Computed values

Q: What does r2SCAN+U give for Ca2 Cd1 Np1 O6 (R3, #146)?
A: The formation energy is -2.85 eV per atom.